Computed values

Crystal; Space group; Case; Theory; ⁶⁹Ga quadrupole coupling constant [MHz]; ∫(ρ↑ − ρ↓) dV over the atom's Voronoi cell [electrons]
beta-gallium oxide; -; complex of a substitutional germanium impurity at the gallium site and a gallium vacancy (GeGa–VGa), charge 0, spin 1, on the Ga site with 4 O at a mean 1.84 Å and the Ga site with 4 O at a mean 1.84 Å, about C2h symmetry, nucleus: Ga with 4 O at 1.83 to 1.88 Å, 3.25 Å from the atom with the most spin, mean of 4 alike; DD-PBE0 on HSE06 geometries; 14.8; -0.001
wurtzite gallium nitride; #186; substitutional arsenic impurity at the nitrogen site (AsN), charge +1, spin 1/2, about C1 symmetry, nucleus: Ga with 3 N at 1.90 to 1.91 Å and 1 As at 2.36 Å, 2.36 Å from the atom with the most spin; PBEsol on HSE06 geometries; 38.7; 0.053
InGaZnO4; P2/m; vacancy of In next to a vacancy of O, Ga and Zn ordered in rows, charge 0, spin 1/2, on the In site with 6 O at a mean 2.19 Å and the O site with 3 In and 1 Zn at a mean 2.12 Å, about Cs symmetry, nucleus: Ga with 5 O at 1.87 to 2.16 Å, 3.71 Å from the atom with the most spin, mean of 2 alike; r2SCAN on HSE06 geometries; 8.54; -0.001